- AgBiPd$_4$ [C2/m]: r2SCAN meta-GGA interband ε$_2$ averaged over 800–2500 nm 44
- CuPtSe$_3$ [C2/m]: r2SCAN meta-GGA interband ε$_2$ averaged over 800–2500 nm 15